Crystal  Symmetry  Case  Functional  Result
HfRh5Ni2  I4/mmm  -  PET-OMat-S (machine-learned potential)  incompressibility 211 GPa
Ru4Cu  I4/m  -  DFT (LDA)  electronic DOS in a window of about ±0.2 eV centered on the Fermi energy 1.277 states/eV per atom
CsGdO2  P63/mmc  (0001)-plane biaxial strain: +4.5%  DFT-HSE06  maximum site-projected spin moment 6.847 μB
Ru3CoNi4  P4/mmm  -  DFT-PBEsol  magnetic moment 0.3 μ_B/atom